With DFT-r2SCAN, we obtain for Ca3 Mo1 N4 (Pnma, orthorhombic) a Mo 4d orbital occupancy per atom of 3.9, an occupied Mo 4d band center relative to the valence band maximum of -3.42 eV, a N 2p orbital occupancy per atom of 4.4 and an occupied N 2p band center relative to the valence band maximum of -1.92 eV. Calculations on Cu1 O6 Os1 Yb2 (C2/m, monoclinic) with r²SCAN+U yield an Os 5d orbital occupancy per atom of 5.3, an E_F-referenced center of mass of the occupied Os 5d partial DOS of -5.40 eV, an O 2p orbital occupancy per atom of 4.9 and an E_F-referenced center of mass of the occupied O 2p partial DOS of -4.91 eV.